hydroxylated anatase TiO₂(001) at a terminal OH coverage of 4.7 nm⁻², surface Ti atom (bonded to 5 O, and to N of the adsorbate; 1.5 Å below the adsorbate-free surface's top heavy atom) beside intact adsorbed pyridine, adsorbed at an areal density of 0.78/nm² / r2SCAN+rVV10 (remark: the real surface's full reconstruction is left out) / shortest Ti–O bond length 1.82 Å / longest Ti-O bond distance 2.01 Å / Ti–N bond length to the adsorbate 2.35 Å